Calculated properties

Task: estimate the DD-PBE0 on HSE06 geometries result for a Li_{Ga} center in gallium(III) nitride (charge -1, spin 1/2, about C3v symmetry, nucleus: Ga with 4 N at 1.88 to 1.97 Å, 3.87 Å from the atom with the most spin, mean of 6 alike) (remark: the isotropic part lacks core polarization).
Answer: isotropic hyperfine parameter a(⁶⁹Ga) -4.76 MHz and Ga-69 dipolar hyperfine constant A_dip (A∥ = A_iso + 2A_dip) 0.29 MHz